Calculated properties

calcium pyrotantalate (Ca2Ta2O7) [Imma, orthorhombic] | HSE06 | net magnetic moment μ: 0.00 μ_B/atom